Computed values

CuCo4Zr in F-43m, spins parallel by HSE → theoretical bandgap 0.00 eV
CH5NSe2 in Pc, at 4 GPa by HSE06+D3 → theoretical bandgap 1.49 eV
WLuF6 in Fm-3m by mBEEF → theoretical bandgap 0.00 eV
Bi3SbS2Te4 in R3m, -3.6% biaxial strain in the (0001) plane by TPSSh → theoretical bandgap 1.13 eV
antifluorite Rb2O in Fm-3m, at 1 GPa by r²SCAN → theoretical bandgap 1.93 eV
Sn5MgO6 in P4mm, +2% biaxial strain in the (001) plane by r²SCAN → theoretical bandgap 0.88 eV
MnAg2MgO4 in P2/m, -2.25% biaxial strain in the (001) plane by HSE → theoretical bandgap 1.51 eV
C16H6S6 in C2/c, at 3 GPa by optB88-vdW → theoretical bandgap 1.14 eV
Au2NiPd3 in P4/mmm by GGA-PBEsol → theoretical bandgap 0.00 eV
NaSnBr3 in P1 by r2SCAN+rVV10 → theoretical bandgap 2.43 eV
Cd3BeS2Te2 in Pm, +0.75% biaxial strain in the (001) plane by HSE → theoretical bandgap 1.29 eV
Mg2TiHg in P4/mmm by PBEsol+DMFT → theoretical bandgap 0.00 eV
ZnLi2GeS4 in Fmm2 by HSE → theoretical bandgap 3.41 eV [observed: ZnLi2GeS4 (β, monoclinic, Pc): band gap 3.49 eV]
K3CsCl8F4 in I4/mmm by GGA-PBEsol → theoretical bandgap 2.28 eV
B3 beryllium sulphide, +0.75% biaxial strain in the (111) plane by optPBE-vdW → theoretical bandgap 3.31 eV [observed: unstrained BeS (F-43m): band gap 5.5 eV]
Al6NP4As in P3m1, at 8 GPa by rSCAN → theoretical bandgap 0.71 eV
1T-hafnium ditelluride in P-3m1, +2.4% shear strain between [11-20] and [0001] by HSE06+D3(BJ) → theoretical bandgap 0.00 eV
SnCdTlKS4 in I222 by PBEsol+D3 → theoretical bandgap 1.92 eV
Ni6PtPd in P-6m2, spins ferromagnetic by r2SCAN-L → theoretical bandgap 0.00 eV
Ni2Ti in Immm by BEEF-vdW → theoretical bandgap 0.00 eV
BiAgSrBa in F-43m, +1% biaxial strain in the (111) plane by AM05 → theoretical bandgap 0.00 eV
GaNbZrC in P3m1 by vdW-DF-cx → theoretical bandgap 0.00 eV
Ga4B3N7 in R3 by r²SCAN → theoretical bandgap 3.90 eV
rhombohedral AlBiO3, +2% biaxial strain in the (10-10) plane, other dimensions held by evGW0@PBEsol (remark: doubtful: the step to a band edge, which was taken from another method's bands, may not hold here) → theoretical bandgap 3.96 eV